Calculated properties

Formula & Symmetry & System & Method & Remark & Result \\
\hline
OH-terminated m-HfO2(-111) (terminal OH: 2.3 nm⁻², bridging OH: 2.3 nm⁻²) & - & Cl atom (in Cl3Hf; bonded to Hf, and to Hf of the surface; Cl-Hf 2.58 Å, Cl-surface Hf 2.73 Å) of the adsorbed product of the step O-H* + HfCl4 → O-HfCl3* + HCl, adsorption density 0.76 nm⁻² & r²SCAN ΔSCF on r²SCAN+rVV10 geometries & not checked against measurements; the product may have lower forms & core-level Cl 2p3/2 binding-energy shift (relative to Cl bonded to Hf in gaseous HfCl4) -2.55 eV; initial-state part of the Cl 2p3/2 shift (relative to Cl bonded to Hf in gaseous HfCl4) -1.34 eV; final-state (screening) part of the Cl 2p3/2 shift (relative to Cl bonded to Hf in gaseous HfCl4) -1.21 eV \\
Zr5Sn4 & P63/mcm & at the r2SCAN equilibrium geometry & r²SCAN + Boltzmann transport with a constant mean free path & not checked against measurements & transverse orbital magnetoresistance Δρ/ρ (averaged over three axes, with field times mean free path at 100 T nm) 5.2 %; transverse orbital magnetoresistance Δρ/ρ (averaged over three axes, with field times mean free path at 1000 T nm) 93 %; longitudinal orbital magnetoresistance Δρ/ρ (averaged over three axes, with field times mean free path at 100 T nm) 2.1 %; longitudinal orbital magnetoresistance Δρ/ρ (averaged over three axes, with field times mean free path at 1000 T nm) 26 % \\
low-density amorphous InGaZnO4 (4.75 g/cm³) & - & O atom (bonded to 2 In and 1 Zn; 2.90 Å from the defect) at interstitial H (charge +1; as a hydroxyl; nearest metals In at 2.7 Å, In at 2.8 Å, Zn at 2.9 Å, In at 3.2 Å and In at 3.6 Å) & DFT (r2SCAN) & not checked against measurements; a learned potential made the glass; includes a lasting rearrangement of the glass; without the cell's charged background, about 0.2 eV higher per unit of positive charge; with the core hole its sign may differ & initial-state O 1s binding-energy shift (relative to its element's mean in the defect-free film) 0.01 eV; initial-state O 1s binding-energy shift (relative to the same atom without the defect) 0.52 eV \\
the gas-phase ion-pair formation e⁻ + ZnMe(OPh) → ZnMe⁺ + OPh⁻ + e⁻ & - & - & PBE0-D3(BJ)//ωB97X-D3(BJ) & not checked against measurements & thermochemical threshold energy at 0 K 8.18 eV \\